Simulation summary

Within r2SCAN+rVV10, averaged at 300 K, Pb2MgTeO6 (space group Fm-3m) is found to have an average hole effective mass of 0.85 m_e.

CeB$_2$C$_2$ (space group P4/mbm, tetragonal) was studied in r2SCAN+rVV10, where its ΔH$_f$ equals -0.52 eV atom⁻¹.